Calculated properties

Within r2SCAN, Sn2Sb (No. 164) is found to have a r2SCAN electron-phonon resistivity at 300 K in the lowest-resistivity direction of 12.72 uOhm cm, a resistivity ratio of the least conductive to the most conductive direction at the r2SCAN level of 1.20, a ρ_ph(77 K) from Ziman's formula with r2SCAN of 3.03 uOhm cm, a phonon-limited temperature coefficient of resistivity α (r2SCAN, 300 K) of 0.343 % per K, a Drude relaxation time at 300 K (r2SCAN) of 4.5 fs and a Drude plasma frequency calculated with r2SCAN of 8.75 eV.